Calculated properties

zirconium silicate (ZrSiO₄) (I4₁/amd, tetragonal), nitrogen-nitrogen pair (N_O–N_O), charge +1, spin 1/2, about C1 symmetry, nucleus: Zr with 6 O at 2.06 to 2.42 Å and 2 N at 2.16 to 2.25 Å, 2.16 Å from the atom with the most spin by r2SCAN on HSE06 geometries (remark: a lower, rearranged state exists; the isotropic part lacks core polarization; in a test radical the isotropic part was over 25% off the all-electron value) → anisotropic component (A∥ − A_iso)/2 of the ⁹¹Zr hyperfine tensor -2.53 MHz
alpha-Al2O3 (R-3c), La on Al's site next to Zr on Al's site, charge +2, spin 1/2, about C1 symmetry, nucleus: Zr with 6 O at 2.00 to 2.10 Å, part of the defect, 5.41 Å from the atom with the most spin by DD-PBE0 on HSE06 geometries (remark: the isotropic part lacks core polarization) → anisotropic component (A∥ − A_iso)/2 of the ⁹¹Zr hyperfine tensor -0.05 MHz
monoclinic zirconia (P2₁/c, monoclinic), yttrium-niobium pair (Y_Zr–Nb_Zr), charge +1, spin 1/2, about C1 symmetry, nucleus: Zr with 7 O at 2.07 to 2.19 Å, 2.19 Å from the atom with the most spin by r2SCAN on HSE06 geometries (remark: the isotropic part lacks core polarization; in a test radical the isotropic part was over 25% off the all-electron value) → anisotropic component (A∥ − A_iso)/2 of the ⁹¹Zr hyperfine tensor 0.44 MHz
monoclinic HfO2 (P21/c), Al on Hf's site next to Zr on Hf's site, charge 0, spin 1/2, about C1 symmetry, nucleus: Zr with 7 O at 2.05 to 2.42 Å, part of the defect, 4.75 Å from the atom with the most spin by DD-PBE0 on HSE06 geometries (remark: a lower, rearranged state exists; the isotropic part lacks core polarization) → anisotropic component (A∥ − A_iso)/2 of the ⁹¹Zr hyperfine tensor -0.09 MHz
HfZrO4 (Pc), Ta on Hf's site next to a vacancy of O, polar orthorhombic phase, Hf and Zr in alternate (001) planes, charge 0, spin 1/2, on the O site with 2 Hf and 2 Zr at a mean 2.19 Å, about C1 symmetry, nucleus: Zr with 6 O at 2.07 to 2.21 Å, 3.32 Å from the atom with the most spin by HSE06 (remark: hardly checked against measurements for such a metal; the isotropic part lacks core polarization) → anisotropic component (A∥ − A_iso)/2 of the ⁹¹Zr hyperfine tensor -1.44 MHz